First-principles data

Pd_Ni (next to 6 Ni and 6 Pt) in NiPt in Pmc2_1, #26 (1/12 substitution) was studied in DFT (PBEsol), where its electronic density of states near the Fermi level (within about 0.4 eV) equals 1.514 states/eV per atom, its spin polarization near E_F equals -36.15 %, its total spin magnetic moment of the cell equals 9.855 μB and its highest spin magnetic moment among all atomic sites equals 0.683 μB.
Within r2SCAN meta-GGA, a Ru2PtAl3(100) slab in Cmmm, #65 (thickness t = 8.4 Å) is found to have an electronic density of states near the Fermi level (within about 0.2 eV) of 0.514 states/eV per atom.